amorphous InGaZnO4 of low density (5.24 g/cm³), O atom (bonded to 2 In, 1 Ga and 1 Zn; 2.63 Å from the defect) at an O vacancy holding one H (charge +1; as H on metal; the missing O was bonded to 2 In and 2 Zn; nearest metals In at 2.0 Å, Zn at 2.2 Å, In at 2.2 Å, Zn at 2.3 Å and Ga at 3.4 Å) | r²SCAN (remark: such values missed their lab check; a learned potential made the glass) | quadrupole coupling C_Q of ¹⁷O: 2.33 MHz | field-gradient asymmetry η: 0.59